1. c-boron nitride, substitutional vanadium on the boron site, charge 0, spin 1, about Td symmetry, nucleus: B with 4 N at 1.56 to 1.57 Å, 4.42 Å from the atom with the most spin, mean of 12 alike: HSE06 hybrid DFT (remark: in a test radical the isotropic part was over 25% off the all-electron value) isotropic hyperfine parameter a for ¹¹B -0.02 MHz, ¹¹B anisotropic hyperfine constant b (A∥ = a + 2b) 0.27 MHz